DFT results

When trigonal silver gallium aluminum oxide Ag₂GaAlO₄ (space group P3̄m1) is calculated with HSE06 hybrid DFT, the κL along a at room temperature (HSE06, BTE) is 25.87 W/(m K), the phononic thermal conductivity κph parallel to the crystallographic b axis at room temperature from the BTE at the HSE06 level is 25.87 W/(m K), the lattice thermal conductivity along the c axis at room temperature (BTE, HSE06) is 26.05 W/(m K), the thermal-conductivity-weighted median phonon mean free path at room temperature from HSE06 BTE calculations is 41.0 nm, the isotopically pure mean κL at room temperature (HSE06, BTE) is 26.36 W/(m K) and the Γ_4ph/Γ_total of heat-carrying modes (300 K, BTE, HSE06) is 12.1 %.
When Zr4Re2N (space group Fd-3m) is calculated with r²SCAN, from the Fermi surface, the mean free-carrier plasma frequency ωpl is 2.25 eV.
We ran r2SCAN meta-GGA on tetragonal silver cadmium aluminum sulfide AgCd₂AlS₄ (space group I4̄2m) and found that its max. principal κL (300 K, BTE, r2SCAN) is 2.29 W/(m K).
When monoclinic thallium rhenium sulfide Tl₂Re₃S₆ (space group C2/c) is calculated with r²SCAN+rVV10 with the gap of HSE06, with independent particles, the imaginary refractive index k of the film at 633 nm is 0.00 and the 633 nm refractive index (RI) of the film is 3.72.